[HSE06] MgRhF6 [P-3]: largest atomic spin magnetic moment = 0.738 μ_B
[r2SCAN] AuAg4 [Immm]: bulk modulus = 113 GPa
[SCAN] RbBrF2 [R-3m], on the lattice of CsBrF2 (remark: doubtful: it relaxed to a cell whose proportions differ from the given one's by over 8%): average electron effective mass = 1.33 m_0
[PBEsol] Pd5Li2Sb [I4/mmm]: elastic stiffness c33 = 139.1 GPa, elastic stiffness c44 = 68.37 GPa, polycrystalline Poisson's ratio ν (Hill average) = 0.356, polycrystalline longitudinal sound velocity = 4.156 km s⁻¹, vt (polycrystal) = 1.962 km s⁻¹, elastic Debye temperature θD = 271.2 K
[HSE06] TiPt2CoGe2 [P-6m2]: calculated VBM–CBM gap = 0.00 eV
[r2SCAN+rVV10] Ge3Pb5 [Fmm2] (remark: doubtful: it includes the strain energy of another functional's geometry): ΔHf = 0.27 eV/atom
[HSEsol] FePd3 [I4/mmm]: calculated VBM–CBM gap = 0.00 eV; vs experiment: FePd3 (Pm-3m): band gap 0 eV (a metal, no gap)
[HSE06+BSE] AuInS2 [P42/m]: binding energy of the first direct exciton = 0.789 eV, EX (lowest bright state) = 3.406 eV, refractive index n at 589 nm with electron-hole interaction = 2.357
[PET-OMat-S (machine-learned potential)] EuLaPd2As2 [P-3m1]: elastic stiffness c44 = 30.48 GPa, polycrystalline Poisson's ratio ν (Hill average) = 0.322, polycrystalline longitudinal sound velocity = 3.864 km s⁻¹, vt (polycrystal) = 1.982 km s⁻¹, elastic Debye temperature θD = 233.7 K
[MACE-MPA-0 (machine-learned potential)] PbCrF6 [I4/m] (remark: doubtful): lowest zone-center optical phonon frequency (negative if imaginary) = 24.47 cm^-1
[r2SCAN] magnesium gallate [R3m]: atomic volume = 10.3 Å³ per atom
[r2SCAN] La3Cu [Imm2]: mean density of states in a window of roughly ±0.2 eV centred on EF = 1.068 states/eV per atom, mean Fermi velocity ⟨vF⟩ = 2.760 10⁵ m/s, energy relative to the Pnma phase = 36.93 meV atom⁻¹